DFT results

[r²SCAN] BaRhIn (P21/c): CIE 1976 lightness = 76, CIE 1976 a* coordinate = 1, colour coordinate b* = 2, CIELAB chroma = 2